According to DFT (PBEsol), Ba2Sr2PbTe5 (Amm2) has an energy of mixing ΔE_mix (reference states: Sr4PbTe5 and Ba4PbTe5, both in space group I4/mmm) of 15.04 meV atom⁻¹ and a hole effective mass (harmonic mean over directions) of 0.400 m0.